Simulation summary

pyridine adsorbed on TiN(111), with a full layer of NH in the places of the next N, coverage 1.08 × 10¹⁴ cm⁻², molecular state
functional: r2SCAN+rVV10
remark: an idealized termination
deformation energy of the surface: 0.01 eV
E(adsorbate in adsorbed geometry) − E(relaxed free adsorbate): 0.00 eV
E_int between the deformed adsorbate and surface: -0.47 eV
nonlocal correlation contribution to the adsorption energy (dispersion): -0.33 eV

WCl5 adsorbed on hydroxylated monoclinic HfO2(-111), with 2.3 terminal OH, 2.3 bridging OH and 2.3 H2O per nm², coverage 0.76 per nm², intact
functional: r2SCAN+rVV10
remark: a bond of the surface opens
deformation energy of the surface: 4.18 eV
E(adsorbate in adsorbed geometry) − E(relaxed free adsorbate): 1.92 eV
E_int between the deformed adsorbate and surface: -9.34 eV
nonlocal correlation contribution to the adsorption energy (dispersion): -0.61 eV
change in zero-point energy upon adsorption: 0.03 eV
largest harmonic wavenumber of the adsorbed species: 376 cm-1

pyridine adsorbed on hydroxylated bixbyite In2O3(111), with 3.4 bridging OH per nm², coverage 0.56 × 10¹⁴ cm⁻², molecular state
functional: r2SCAN+rVV10
deformation energy of the surface: 0.25 eV
E(adsorbate in adsorbed geometry) − E(relaxed free adsorbate): 0.02 eV
E_int between the deformed adsorbate and surface: -1.45 eV
nonlocal correlation contribution to the adsorption energy (dispersion): -0.45 eV

OH adsorbed on fluorinated rutile TiO2(110), with 5.2 terminal F and 5.2 bridging F per nm², coverage 0.87 per nm², intact
functional: r2SCAN+rVV10
remark: a self-trapped state could be lower; the gap nearly closes, so it's sensitive to the cell and method; the surface is metastable, as it has a lower form; a bond of the surface opens
deformation energy of the surface: 3.51 eV
E(adsorbate in adsorbed geometry) − E(relaxed free adsorbate): 0.00 eV
E_int between the deformed adsorbate and surface: -4.73 eV
nonlocal correlation contribution to the adsorption energy (dispersion): 0.02 eV
change in zero-point energy upon adsorption: 0.14 eV
largest harmonic wavenumber of the adsorbed species: 3720 cm-1

InMe3 adsorbed on bare InP(110), coverage 0.68 per nm², intact
functional: r2SCAN+rVV10
remark: partly dissociated, with a bond stretched by over 18%; at best metastable, as a reacted form is lower in r2SCAN+rVV10
deformation energy of the surface: 0.57 eV
E(adsorbate in adsorbed geometry) − E(relaxed free adsorbate): 2.28 eV
E_int between the deformed adsorbate and surface: -4.36 eV
nonlocal correlation contribution to the adsorption energy (dispersion): -0.38 eV

atomic O adsorbed on GaN(0001), with NH2 on three in four of the top Ga atoms and NH3 on the rest, coverage 0.95 per nm²
functional: r2SCAN+rVV10
remark: the slab has an unscreened polarization field
deformation energy of the surface: 0.63 eV
E_int between the deformed adsorbate and surface: -3.46 eV
nonlocal correlation contribution to the adsorption energy (dispersion): -0.09 eV
change in zero-point energy upon adsorption: 0.09 eV
largest harmonic wavenumber of the adsorbed species: 1043 cm-1

SiMe3(NMe2) adsorbed on α-cristobalite SiO2(101) with 4.9 F per nm², coverage 0.61 × 10¹⁴ cm⁻², molecular state
functional: r2SCAN+rVV10
deformation energy of the surface: 1.59 eV
E(adsorbate in adsorbed geometry) − E(relaxed free adsorbate): 0.34 eV
E_int between the deformed adsorbate and surface: -2.51 eV
nonlocal correlation contribution to the adsorption energy (dispersion): -0.47 eV

OH adsorbed on Ir(111), with a quarter layer of O in fcc hollows (2×2), coverage 0.98 per nm², intact
functional: r2SCAN+rVV10
deformation energy of the surface: 0.07 eV
E(adsorbate in adsorbed geometry) − E(relaxed free adsorbate): 0.00 eV
E_int between the deformed adsorbate and surface: -2.88 eV
nonlocal correlation contribution to the adsorption energy (dispersion): -0.15 eV
change in zero-point energy upon adsorption: 0.12 eV
largest harmonic wavenumber of the adsorbed species: 3725 cm-1

NH3 adsorbed on silicon (100)-(2×1) with one OH and one H on every dimer, the OH groups lined up on the same side of the row, coverage 0.85 × 10¹⁴ cm⁻², molecular state
functional: r2SCAN+rVV10
deformation energy of the surface: 0.16 eV
E(adsorbate in adsorbed geometry) − E(relaxed free adsorbate): 0.00 eV
E_int between the deformed adsorbate and surface: -0.88 eV
nonlocal correlation contribution to the adsorption energy (dispersion): -0.11 eV
change in zero-point energy upon adsorption: 0.10 eV
largest harmonic wavenumber of the adsorbed species: 3582 cm-1

C2H5SH adsorbed on the clean NiAl(110) surface, coverage 1.08 × 10¹⁴ cm⁻², molecular state
functional: r2SCAN+rVV10
deformation energy of the surface: 0.23 eV
E(adsorbate in adsorbed geometry) − E(relaxed free adsorbate): 0.01 eV
E_int between the deformed adsorbate and surface: -1.06 eV
nonlocal correlation contribution to the adsorption energy (dispersion): -0.28 eV

atomic Cl adsorbed on fluorinated hexagonal La2O3(0001), with 15.0 F per nm², coverage 0.83 per nm²
functional: r2SCAN+rVV10
remark: one of several forms of this termination; the surface is metastable, as it has a lower form
deformation energy of the surface: 2.34 eV
E_int between the deformed adsorbate and surface: -3.83 eV
nonlocal correlation contribution to the adsorption energy (dispersion): -0.11 eV
change in zero-point energy upon adsorption: 0.03 eV
largest harmonic wavenumber of the adsorbed species: 223 cm-1

SiH3(NMe2) adsorbed on bare Cu2O(111), coverage 0.81 × 10¹⁴ cm⁻², molecular state
functional: r2SCAN+rVV10
remark: at best metastable, as a reacted form is lower in r2SCAN+rVV10
deformation energy of the surface: 0.56 eV
E(adsorbate in adsorbed geometry) − E(relaxed free adsorbate): 0.21 eV
E_int between the deformed adsorbate and surface: -2.44 eV
nonlocal correlation contribution to the adsorption energy (dispersion): -0.43 eV

NF3/α-Al2O3(0001) adsorption system, bare surface, coverage 0.73 × 10¹⁴ cm⁻², molecular state
functional: r2SCAN+rVV10
remark: at best metastable, as a reacted form is lower in r2SCAN+rVV10
deformation energy of the surface: 0.05 eV
E(adsorbate in adsorbed geometry) − E(relaxed free adsorbate): 0.05 eV
E_int between the deformed adsorbate and surface: -0.70 eV
nonlocal correlation contribution to the adsorption energy (dispersion): -0.17 eV
change in zero-point energy upon adsorption: 0.05 eV
largest harmonic wavenumber of the adsorbed species: 1108 cm-1

SiHCl3 adsorbed on fluorinated wurtzite ZnO(10-10), with 11.9 F per nm², coverage 0.75 per nm², intact
functional: r2SCAN+rVV10
remark: the surface is metastable, as it has a lower form; at best metastable, as a reacted form is lower in r2SCAN+rVV10
deformation energy of the surface: 0.06 eV
E(adsorbate in adsorbed geometry) − E(relaxed free adsorbate): 0.01 eV
E_int between the deformed adsorbate and surface: -0.62 eV
nonlocal correlation contribution to the adsorption energy (dispersion): -0.32 eV
change in zero-point energy upon adsorption: 0.02 eV
largest harmonic wavenumber of the adsorbed species: 2321 cm-1

BuSH adsorbed on bare W(110), coverage 0.88 × 10¹⁴ cm⁻², molecular state
functional: r2SCAN+rVV10
remark: at best metastable, as a reacted form is lower in r2SCAN+rVV10
deformation energy of the surface: 0.10 eV
E(adsorbate in adsorbed geometry) − E(relaxed free adsorbate): 0.06 eV
E_int between the deformed adsorbate and surface: -2.32 eV
nonlocal correlation contribution to the adsorption energy (dispersion): -0.54 eV

clean Ti(0001) surface with adsorbed CH3CO2H, coverage 0.84 × 10¹⁴ cm⁻², molecular state
functional: r2SCAN+rVV10
remark: the slab's magnetism is unchecked; the slab's magnetism is probably much exaggerated; at best metastable, as a reacted form is lower in r2SCAN+rVV10
deformation energy of the surface: 0.19 eV
E(adsorbate in adsorbed geometry) − E(relaxed free adsorbate): 3.92 eV
E_int between the deformed adsorbate and surface: -6.86 eV
nonlocal correlation contribution to the adsorption energy (dispersion): -0.34 eV

Si2Cl6 precursor or reactant on an unpassivated monoclinic ZrO2(-111) surface, coverage 0.75 × 10¹⁴ cm⁻², molecular state
functional: r2SCAN+rVV10
remark: at best metastable, as a reacted form is lower in r2SCAN+rVV10
deformation energy of the surface: 1.30 eV
E(adsorbate in adsorbed geometry) − E(relaxed free adsorbate): 2.27 eV
E_int between the deformed adsorbate and surface: -5.62 eV
nonlocal correlation contribution to the adsorption energy (dispersion): -0.71 eV

AlMe2Cl adsorbed on fluorinated β-Ga2O3(010), with 2.9 terminal F and 8.7 bridging F per nm², coverage 0.73 × 10¹⁴ cm⁻², molecular state
functional: r2SCAN+rVV10
remark: the surface is metastable, as it has a lower form; at best metastable, as a reacted form is lower in r2SCAN+rVV10
deformation energy of the surface: 1.50 eV
E(adsorbate in adsorbed geometry) − E(relaxed free adsorbate): 1.25 eV
E_int between the deformed adsorbate and surface: -5.19 eV
nonlocal correlation contribution to the adsorption energy (dispersion): -0.42 eV

HNMe2 adsorbed on diamond(100)-(2×1), with one H on each dimer atom, coverage 0.99 × 10¹⁴ cm⁻², molecular state
functional: r2SCAN+rVV10
deformation energy of the surface: 0.00 eV
E(adsorbate in adsorbed geometry) − E(relaxed free adsorbate): 0.00 eV
E_int between the deformed adsorbate and surface: -0.30 eV
nonlocal correlation contribution to the adsorption energy (dispersion): -0.21 eV

Ge2H6/Cu(111), clean surface, coverage 1.14 × 10¹⁴ cm⁻², molecular state
functional: r2SCAN+rVV10
remark: partly dissociated, with a bond stretched by over 18%; at best metastable, as a reacted form is lower in r2SCAN+rVV10
deformation energy of the surface: 0.15 eV
E(adsorbate in adsorbed geometry) − E(relaxed free adsorbate): 2.59 eV
E_int between the deformed adsorbate and surface: -4.03 eV
nonlocal correlation contribution to the adsorption energy (dispersion): -0.50 eV

TiI4/Mo(110), clean surface, coverage 0.89 × 10¹⁴ cm⁻², molecular state
functional: r2SCAN+rVV10
remark: partly dissociated, with a bond stretched by over 18%; at best metastable, as a reacted form is lower in r2SCAN+rVV10
deformation energy of the surface: 0.29 eV
E(adsorbate in adsorbed geometry) − E(relaxed free adsorbate): 3.66 eV
E_int between the deformed adsorbate and surface: -10.26 eV
nonlocal correlation contribution to the adsorption energy (dispersion): -1.17 eV
change in zero-point energy upon adsorption: 0.01 eV
largest harmonic wavenumber of the adsorbed species: 276 cm-1

NEt3 adsorbed on Ru(0001), with a quarter layer of O in hcp hollows (2×2), coverage 0.99 × 10¹⁴ cm⁻², molecular state
functional: r2SCAN+rVV10
deformation energy of the surface: 0.02 eV
E(adsorbate in adsorbed geometry) − E(relaxed free adsorbate): 0.25 eV
E_int between the deformed adsorbate and surface: -1.49 eV
nonlocal correlation contribution to the adsorption energy (dispersion): -0.65 eV

hexafluoroacetylacetone (enol) adsorbed on bare amorphous InGaZnO4, coverage 0.86 × 10¹⁴ cm⁻², molecular state
functional: r2SCAN+rVV10
remark: one small patch, and a learned potential made the glass; at best metastable, as a reacted form is lower in r2SCAN+rVV10; a bond of the surface opens
deformation energy of the surface: 3.21 eV
E(adsorbate in adsorbed geometry) − E(relaxed free adsorbate): 2.83 eV
E_int between the deformed adsorbate and surface: -8.28 eV
nonlocal correlation contribution to the adsorption energy (dispersion): -0.48 eV

HfBr4 adsorbed on β-Si3N4(0001) with 6.0 F and 6.0 NH per nm², coverage 0.67 per nm², intact
functional: r2SCAN+rVV10
deformation energy of the surface: 0.06 eV
E(adsorbate in adsorbed geometry) − E(relaxed free adsorbate): 0.20 eV
E_int between the deformed adsorbate and surface: -0.90 eV
nonlocal correlation contribution to the adsorption energy (dispersion): -0.45 eV
change in zero-point energy upon adsorption: 0.01 eV
largest harmonic wavenumber of the adsorbed species: 271 cm-1

HF adsorbed on 4H-SiC(0001), with one OH on each top Si atom, coverage 1.02 per nm², intact
functional: r2SCAN+rVV10
remark: an idealized termination
deformation energy of the surface: 0.22 eV
E(adsorbate in adsorbed geometry) − E(relaxed free adsorbate): 0.07 eV
E_int between the deformed adsorbate and surface: -0.82 eV
nonlocal correlation contribution to the adsorption energy (dispersion): -0.08 eV
change in zero-point energy upon adsorption: 0.08 eV
largest harmonic wavenumber of the adsorbed species: 3030 cm-1

W(CO)6 adsorbed on the chlorine-terminated Si0.5Ge0.5(100) surface with a (2×1) dimer reconstruction and a single Cl on each dimer atom, coverage 0.82 × 10¹⁴ cm⁻², molecular state
functional: r2SCAN+rVV10
remark: one random arrangement of the alloy
deformation energy of the surface: 0.15 eV
E(adsorbate in adsorbed geometry) − E(relaxed free adsorbate): 0.00 eV
E_int between the deformed adsorbate and surface: -0.62 eV
nonlocal correlation contribution to the adsorption energy (dispersion): -0.49 eV

MeCHO adsorbed on amorphous Si2N2O with 1.7 NH2, 3.4 OH and 3.4 NH per nm², coverage 0.85 × 10¹⁴ cm⁻², molecular state
functional: r2SCAN+rVV10
remark: one small patch, and a learned potential made the glass; the surface is metastable, as it has a lower form; at best metastable, as a reacted form is lower in r2SCAN+rVV10
deformation energy of the surface: 3.13 eV
E(adsorbate in adsorbed geometry) − E(relaxed free adsorbate): 2.18 eV
E_int between the deformed adsorbate and surface: -6.56 eV
nonlocal correlation contribution to the adsorption energy (dispersion): -0.27 eV

CH4/CoSi2(111) adsorption system, bare substrate with Si-Co-Si trilayer termination, coverage 0.91 × 10¹⁴ cm⁻², molecular state
functional: r2SCAN+rVV10
deformation energy of the surface: 0.00 eV
E(adsorbate in adsorbed geometry) − E(relaxed free adsorbate): 0.00 eV
E_int between the deformed adsorbate and surface: -0.12 eV
nonlocal correlation contribution to the adsorption energy (dispersion): -0.09 eV
change in zero-point energy upon adsorption: 0.01 eV
largest harmonic wavenumber of the adsorbed species: 3144 cm-1

atomic Cl adsorbed on fluorinated rutile SnO2(110), with 4.7 terminal F and 4.7 bridging F per nm², coverage 0.78 per nm²
functional: r2SCAN+rVV10
deformation energy of the surface: 0.01 eV
E_int between the deformed adsorbate and surface: -0.27 eV
nonlocal correlation contribution to the adsorption energy (dispersion): -0.11 eV
change in zero-point energy upon adsorption: 0.01 eV

AlHMe2 adsorbed on bare C54-TiSi2(001), coverage 0.64 per nm², intact
functional: r2SCAN+rVV10
remark: the thin slab distorts; the surface is metastable, as it has a lower form; at best metastable, as a reacted form is lower in r2SCAN+rVV10
deformation energy of the surface: 0.29 eV
E(adsorbate in adsorbed geometry) − E(relaxed free adsorbate): 2.30 eV
E_int between the deformed adsorbate and surface: -4.84 eV
nonlocal correlation contribution to the adsorption energy (dispersion): -0.33 eV

O2 adsorbed at the bare (100) face of cubic TaN, distorted, coverage 0.65 × 10¹⁴ cm⁻², molecular state
functional: r2SCAN+rVV10
remark: the thin slab distorts; the surface is metastable, as it has a lower form; at best metastable, as a reacted form is lower in r2SCAN+rVV10
deformation energy of the surface: 0.84 eV
E(adsorbate in adsorbed geometry) − E(relaxed free adsorbate): 1.47 eV
E_int between the deformed adsorbate and surface: -6.35 eV
nonlocal correlation contribution to the adsorption energy (dispersion): -0.15 eV
change in zero-point energy upon adsorption: 0.06 eV
largest harmonic wavenumber of the adsorbed species: 700 cm-1

acetic acid adsorbed on Co(0001), with a full layer of H in fcc hollows, coverage 1.19 × 10¹⁴ cm⁻², molecular state
functional: r2SCAN+rVV10
deformation energy of the surface: 0.00 eV
E(adsorbate in adsorbed geometry) − E(relaxed free adsorbate): 0.00 eV
E_int between the deformed adsorbate and surface: -0.36 eV
nonlocal correlation contribution to the adsorption energy (dispersion): -0.25 eV